crystal & space group & case & theory & remark & result \\
\hline
C12H11Cl3CoN6 & P-1 & at 2 GPa & r2SCAN+D3(BJ) & doubtful: two programs disagree under rVV10 & longest Cl–neighbour distance in the first coordination sphere 2.481 Å \\
Zn2OCl2 & Fddd & +1.5% uniaxial strain along [001] & hybrid DFT (HSE06) & - & longest Cl–neighbour distance in the first coordination sphere 2.447 Å; average lateral strain -0.870 % \\